First-principles data

tetragonal Ti2SiV [P4/mmm] by PBEsol (remark: doubtful) => mean magnitude of the group velocity on the Fermi surface 2.221 10⁵ m/s
tetragonal Al6Cu2CoMn3 [P4/mmm] by PBEsol => ΔHf -0.3 eV atom⁻¹
triclinic VFeCo2O6 [P-1] by r2SCAN => largest atomic spin magnetic moment 4.030 μB
trigonal GeSi3C4 [P3m1], -1.5% isotropic strain within the (0001) plane by LDA => energy relative to the unstrained structure 9.186 meV per atom, half-trace of the in-plane stress tensor (compression negative) -9.437 GPa
BaSnO2Se [P4/mmm] by PBE => ρ 6.095 g/cm³, mean nearest-neighbour distance 2.447 Å, a 4.343 Å, lattice parameter c 5.301 Å, mean Se-site bond distance (CN = 2) 2.650 Å
B2 RhZr by r2SCAN => DOS near EF (about ±0.2 eV) 0.896 states/eV per atom, mean magnitude of the group velocity on the Fermi surface 5.794 10⁵ m/s
hexagonal ZnSe, +1.6% axial strain along [0001] at fixed cross-section by PBEsol => calculated minimum direct band gap 0.973 eV; vs experiment: unstrained ZnSe (wurtzite, P63mc): band gap = 2.8 eV (0 K, direct)
trigonal TiO2 [P3121] by PBE => isotropic shear modulus μ (Hill approximation) 14.81 GPa, isotropic Young's modulus in the Voigt–Reuss–Hill (VRH) scheme 41.47 GPa, elastic stiffness constant C11 91.97 GPa, elastic stiffness constant C12 52.04 GPa, elastic stiffness constant C13 60.37 GPa; vs experiment: TiO2 (rutile, P42/mnm): shear modulus = 115 GPa; TiO2 (tetragonal): Young's modulus = 283 GPa
zinc-blende ZnS [F-43m] by PBEsol => ΔHf -0.8 eV atom⁻¹; vs experiment: formation enthalpy = -202.9 kJ/mol (sphalerite, 298 K)
monoclinic IrTiO4 [P21/c], under uniaxial strain of -1.5% in the [001] direction by PBEsol => cell volume per atom 10 Å³/atom
orthorhombic InMn3Ti3As [Amm2] by LDA => DOS near EF (about ±0.2 eV) 0.927 states/eV per atom, spin polarization P close to the Fermi level -19.49 %, largest atomic spin magnetic moment 2.018 μB
cubic LiNb [Pm-3m] by PET-OMat-S (machine-learned potential) => cell volume per atom 15 Å³/atom
orthorhombic MoSeTe [Imm2], Imm2 ordering, 55% unlike pairs by PET-MAD-S 1.6 (machine-learned potential) (remark: doubtful: it includes the strain energy of another functional's geometry) => relative energy E_rel (reference: C2/m ordering) -1.174 meV per atom
hexagonal Nb2TaN3 [P-6m2] by PET-OMat-S (machine-learned potential) => elastic stiffness constant C44 195.8 GPa
LiVO2 [R-3m] by PBE => cell volume per atom 9 Å³/atom
PbClI [F-43m] by PBEsol => ΔHf -0.9 eV atom⁻¹
trigonal Zn2SeTe [P3m1] by r2SCAN => lowest optical phonon frequency at Γ (imaginary shown as negative) 47.45 1/cm
orthorhombic Ge2SSe [Pmn21], P = 4.5 GPa by rVV10 => a 3.792 Å, lattice constant b 10.55 Å, lattice parameter c 4.215 Å, ρ 5.047 g/cm³, mean nearest-neighbour distance 2.515 Å, shortest S–X distance (X in the first shell) 2.449 Å
trigonal YLaO3 [P3m1], +1% isotropic strain within the (0001) plane by PBE => energy relative to the unstrained structure 2.269 meV per atom, half-trace of the in-plane stress tensor (compression negative) 2.374 GPa
tetragonal AlCo2Ce2As [P4mm] by PET-OMat-S (machine-learned potential) (remark: without LO-TO splitting) => maximum zone-center phonon frequency (no LO-TO splitting) 309 1/cm
SiSn [Pmma], -2.4% biaxial strain in the (001) plane by optB86b-vdW => cell volume per atom 26 Å³/atom
tetragonal ZnCuMg2O4 [P4/mmm], using the Mg2CdZnO4 cell parameters by r2SCAN (remark: doubtful) => net spin moment 0.1 μB/atom
monoclinic In3Sc2YN6 [Cm] by r2SCAN => cell volume per atom 13 Å³/atom
monoclinic NiSc3B2C2 [C2/m] by PBE => net spin moment 0.0 μB/atom